| formula | space group | method | remark | energy of mixing ΔE_mix (reference states: ZrTiO₄ and HfTiO₄, both in space group P2/c) [meV/atom] |
|---|---|---|---|---|
| hafnium zirconium titanium oxide HfZrTi₂O₈ | P2 | r2SCAN | doubtful: the reference from which the result counts may be unsound | 2.760 |